Calculated properties

LAK on r2SCAN geometries run on reduced-density amorphous InGaZnO4 (ρ = 5.24 g cm⁻³), In atom (bonded to 5 O at 2.05 to 2.20 Å), undefected host, quenched structure no. 4 (remark: such values missed their lab check, which had only other elements; a learned potential made the glass) finished: ¹¹⁵In quadrupolar coupling constant C_Q = -153 MHz